Calculated properties

| Compound | Symmetry | Case | Method | Remark | Result |
|---|---|---|---|---|---|
| Al₂Ga₃AsSb₄ | #8 | (010) surface plane, 4.3-Å-thick slab | PBEsol | - | electron affinity 3.8 eV |
| NbTaNa₂O₆ | #123 | - | PBE | doubtful: it includes the strain energy of another functional's geometry | energy of mixing from NaTaO3 and NaNbO3 in the Pm-3m structure 0.292 meV/atom |